Simulation summary

Q: What does AM05 give for InAlPAs (P3m1, No. 156) ((0001)-plane biaxial strain: +1.5%, cell clamped out of plane)?
A: The computed electronic band gap is 1.1 eV.

Task: estimate the PET-OMAD-S (machine-learned potential) result for sodium lanthanum sulfide (R-3m, No. 166).
Answer: compression modulus 64 GPa

Q: What does PET-OMAD-S (machine-learned potential) give for potassium iodide (Fm-3m, No. 225) (at 1 gigapascals)?
A: The compression modulus is 18 GPa.
When KI (rocksalt, Fm-3m) at ambient pressure is measured, the bulk modulus is 11.62 GPa (298 K, isothermal, from compiled elastic constants).

Task: estimate the PET-OMAD-S (machine-learned potential) result for Cu$_2$IBr (P-4m2, No. 115).
Answer: G$_{Hill}$ 14.29 GPa, Hill-averaged Young's modulus 39.23 GPa, highest phonon frequency at q = 0 for the cell used in the calculation 163.6 cm-1, mixing energy relative to CuBr and CuI in the F-43m structure 7.730 meV atom⁻¹, Poisson's ratio (Voigt–Reuss–Hill average) 0.372 and longitudinal wave velocity of the polycrystalline aggregate 3.494 km s⁻¹